Computed values

Task: estimate the r2SCAN+rVV10 result for the reaction O-H* + O-Zr(NMe2)3* → (O)2Zr(NMe2)2* + HNMe2 (later ligand exchange; following O-H* + Zr(NMe2)4 → O-Zr(NMe2)3* + HNMe2; the grafted Zr is bonded to two O of the surface) on hydroxylated monoclinic HfO2(-111), with 2.3 terminal OH and 2.3 bridging OH per nm² (1.31 nm² cell) (remark: other bonds change too).
Answer: ΔZPE of reaction (to separated products) 0.00 eV

Q: What does r2SCAN+rVV10 give for the reaction Si-O + HCl → Si-Cl + H-O of one molecule with one Si-O bond in non-crystalline HfSiO4 (at one 1.65 Å bond picked as typical, with the attacked Si bonded to 4 O, and the leaving O to 1 Si and 2 Hf at angles of 95° and 127° to the bond) (remark: a learned potential made the glass; other bonds change too; the molecule splits at another bond first)?
A: The zero-point energy correction to the reaction energy (relative to the free gas and the empty glass) is 0.16 eV.

Task: estimate the r2SCAN+rVV10 result for the reaction Si-O + HBr → Si-Br + H-O of one molecule with one Si-O bond in amorphous SiO2 with one OH group to six Si (modelled as Si36O75H6) (at one 1.59 Å bond picked as typical, with the attacked Si bonded to 4 O, and the leaving O to 2 Si at an angle of 172° to the bond) (remark: the glass is a bond-switching model; the attacked bond doesn't fully break).
Answer: zero-point energy correction to the reaction energy (relative to the free gas and the empty glass) 0.15 eV

Task: estimate the r2SCAN+rVV10 result for the reaction GaCl3(g) → GaCl2* + Cl* (dissociative adsorption; GaCl2 goes to the As atom and Cl to the Ga atom) at two bonded surface atoms (bare Ga and bare As) on adsorbate-free GaAs(111)A in its (2×2) phase (1.66 nm² cell) (remark: other bonds change too).
Answer: zero-point energy correction to the reaction energy from the separated reactants to the product 0.03 eV

Q: What does r2SCAN+rVV10 give for the reaction SnCl3* + H* → SnCl2* + HCl(g) (elimination from an adsorbed fragment; the group's Cl leaves with the other site's H) at two bonded surface atoms (Ge-SnCl3 and Ge-H) on H/Ge(110) surface, H-covered everywhere but the reaction site (1.36 nm² cell) (remark: the path's product lies well above the lowest)?
A: The ΔZPE of reaction (to separated products) is -0.07 eV.

Q: What does r2SCAN+rVV10 give for the reaction Al-O + CH3OH → Al-OCH3 + H-O of one molecule with one Al-O bond in non-crystalline LaAlO3 (at one 1.72 Å bond picked for a low transition state, with the attacked Al bonded to 4 O, and the leaving O to 1 Al and 2 La at angles of 103° and 143° to the bond) (remark: a learned potential made the glass; other bonds change too; the attacked bond doesn't fully break)?
A: The zero-point energy correction to the reaction energy (relative to the free gas and the empty glass) is 0.09 eV.

Q: What does r2SCAN+rVV10 give for the reaction O-H* + O-As(NMe2)2* → (O)2As(NMe2)* + HNMe2 (later ligand exchange; following O-H* + As(NMe2)3 → O-As(NMe2)2* + HNMe2; the grafted As is bonded to one O of the surface) on amorphous SiO2 with 4.1 OH per nm² (1.45 nm² cell) (remark: one patch of a glass that a learned potential made)?
A: The ΔZPE of the reaction to the separated products is -0.03 eV.

Q: What does r2SCAN+rVV10 give for the etch step *TaO + *Cl → TaOCl(g) (the Ta is an adatom, and takes Cl from the terrace) on Ta(110) with 4.9 Cl per nm² on its terrace (1.23 nm² cell) (remark: other bonds change too; the open-shell product is less sure)?
A: The ΔZPE of reaction with the products at infinite separation is -0.03 eV.